Simulation summary

r²SCAN + 3- and 4-phonon and isotope scattering gives indium gallium zinc oxide (R3m, no. 160) (assuming an ordered atomic arrangement) (remark: not checked against measurements; the real, disordered material conducts heat much less well) a mean phonon scattering rate at 300 K (0.5 THz) of 1.7 ns⁻¹, a mean phonon scattering rate at 300 K (1.5 THz) of 22 ns⁻¹, a mean phonon scattering rate at 300 K (2 THz) of 37 ns⁻¹ and a mean phonon scattering rate at 300 K (3 THz) of 130 ns⁻¹.